Task: estimate the DFT-r2SCAN result for AuGeP in C2.
Answer: maximum longitudinal piezoelectric coefficient e33* 0.26 C m⁻², max. longitudinal piezo coefficient d 2.0 pC/N, maximum shear piezoelectric response d_shear 4.8 pC/N, absolute value of the hydrostatic piezoelectric modulus dh 0.2 pC/N, longitudinal piezoelectric g constant maximised over direction 9.3 mV m/N and maximum thickness-mode electromechanical coupling coefficient k_t² 0.1 %

Q: What does DFT-r2SCAN give for magnesium monosulfide in P63mc?
A: The maximum longitudinal piezoelectric coefficient e33* is 0.43 C m⁻², the max. longitudinal piezo coefficient d is 7.2 pC/N, the maximum shear piezoelectric response d_shear is 10.3 pC/N, the absolute value of the hydrostatic piezoelectric modulus dh is 0.3 pC/N, the longitudinal piezoelectric g constant maximised over direction is 117 mV m/N and the maximum thickness-mode electromechanical coupling coefficient k_t² is 3.2 %.

Task: estimate the r2SCAN+U and HSE06 result for dysprosium chromate(V) in I4122.
Answer: maximum longitudinal piezoelectric coefficient e33* 0.00 C m⁻², max. longitudinal piezo coefficient d 0.0 pC/N, maximum shear piezoelectric response d_shear 2.7 pC/N, absolute value of the hydrostatic piezoelectric modulus dh 0.0 pC/N, longitudinal piezoelectric g constant maximised over direction 0.0 mV m/N and maximum thickness-mode electromechanical coupling coefficient k_t² 0.0 %

Q: What does DFT-r2SCAN give for AlGaCu2S4 in I-42m?
A: The maximum longitudinal piezoelectric coefficient e33* is 0.09 C m⁻², the max. longitudinal piezo coefficient d is 0.8 pC/N, the maximum shear piezoelectric response d_shear is 1.7 pC/N, the absolute value of the hydrostatic piezoelectric modulus dh is 0.0 pC/N, the longitudinal piezoelectric g constant maximised over direction is 10.8 mV m/N and the maximum thickness-mode electromechanical coupling coefficient k_t² is 0.1 %.

Task: estimate the DFT-r2SCAN result for half-Heusler NiTmSb.
Answer: maximum longitudinal piezoelectric coefficient e33* 0.36 C m⁻², max. longitudinal piezo coefficient d 3.0 pC/N, maximum shear piezoelectric response d_shear 5.2 pC/N, absolute value of the hydrostatic piezoelectric modulus dh 0.0 pC/N, longitudinal piezoelectric g constant maximised over direction 17.2 mV m/N and maximum thickness-mode electromechanical coupling coefficient k_t² 0.4 %

Task: estimate the DFT-r2SCAN result for rubidium difluoroiodate in Pca21.
Answer: maximum longitudinal piezoelectric coefficient e33* 0.50 C m⁻², max. longitudinal piezo coefficient d 22.3 pC/N, maximum shear piezoelectric response d_shear 26.6 pC/N, absolute value of the hydrostatic piezoelectric modulus dh 10.7 pC/N, longitudinal piezoelectric g constant maximised over direction 396 mV m/N and maximum thickness-mode electromechanical coupling coefficient k_t² 13.6 %

Task: estimate the DFT-r2SCAN result for BeGeN2 in Pna21.
Answer: maximum longitudinal piezoelectric coefficient e33* 0.28 C m⁻², max. longitudinal piezo coefficient d 0.7 pC/N, maximum shear piezoelectric response d_shear 1.0 pC/N, absolute value of the hydrostatic piezoelectric modulus dh 0.1 pC/N, longitudinal piezoelectric g constant maximised over direction 8.2 mV m/N and maximum thickness-mode electromechanical coupling coefficient k_t² 0.2 %

Q: What does DFT-r2SCAN give for CdZn3S4 in P-43m?
A: The maximum longitudinal piezoelectric coefficient e33* is 0.21 C m⁻², the max. longitudinal piezo coefficient d is 2.6 pC/N, the maximum shear piezoelectric response d_shear is 4.6 pC/N, the absolute value of the hydrostatic piezoelectric modulus dh is 0.0 pC/N, the longitudinal piezoelectric g constant maximised over direction is 33.4 mV m/N and the maximum thickness-mode electromechanical coupling coefficient k_t² is 0.5 %.

Q: What does DFT-r2SCAN give for ZnS in P3m1?
A: The maximum longitudinal piezoelectric coefficient e33* is 0.16 C m⁻², the max. longitudinal piezo coefficient d is 1.6 pC/N, the maximum shear piezoelectric response d_shear is 3.0 pC/N, the absolute value of the hydrostatic piezoelectric modulus dh is 0.3 pC/N, the longitudinal piezoelectric g constant maximised over direction is 21.4 mV m/N and the maximum thickness-mode electromechanical coupling coefficient k_t² is 0.2 %.

Task: estimate the DFT-r2SCAN result for chalcopyrite silver thioaluminate.
Answer: maximum longitudinal piezoelectric coefficient e33* 0.32 C m⁻², max. longitudinal piezo coefficient d 6.3 pC/N, maximum shear piezoelectric response d_shear 13.8 pC/N, absolute value of the hydrostatic piezoelectric modulus dh 0.0 pC/N, longitudinal piezoelectric g constant maximised over direction 88.8 mV m/N and maximum thickness-mode electromechanical coupling coefficient k_t² 1.4 %

Task: estimate the r2SCAN+U and HSE06 result for TbNiSO7H3 in P212121.
Answer: maximum longitudinal piezoelectric coefficient e33* 0.11 C m⁻², max. longitudinal piezo coefficient d 1.6 pC/N, maximum shear piezoelectric response d_shear 3.9 pC/N, absolute value of the hydrostatic piezoelectric modulus dh 0.0 pC/N, longitudinal piezoelectric g constant maximised over direction 24.0 mV m/N and maximum thickness-mode electromechanical coupling coefficient k_t² 0.2 %